Calculated properties

Within r²SCAN, Ce₂Sr₃BaO₆ in No. 5 is found to have a magnetization M of 0.18 μB/atom.
Within PBE0, GaMnNO in No. 29 (remark: not the ground state) is found to have a magnetization M of 1.25 μB/atom.
GaZnFe₄ in No. 12 (ferromagnetic alignment) was studied in GGA-PBEsol, where its magnetization M equals 1.46 μB/atom.
NiPdCo in No. 44 ((001) in-plane biaxial strain of -1.6%) was studied in GGA-PBEsol, where its magnetization M equals 0.93 μB/atom.
Within r2SCAN+rVV10, nickelous oxide in No. 139 (↑↑↓ spin order) is found to have a magnetization M of 0.33 μB/atom.
PrSeCl in No. 129 was studied in LC-ωPBE, where its magnetization M equals 0.67 μB/atom.
Within GGA-PBEsol, Al₅Fe in No. 189 (ferromagnetic order) is found to have a magnetization M of 0.00 μB/atom.
NiCoV₂Si₂ in No. 115 ((001) in-plane biaxial strain of -0.5%) was studied in mBEEF (remark: doubtful), where its magnetization M equals 0.16 μB/atom.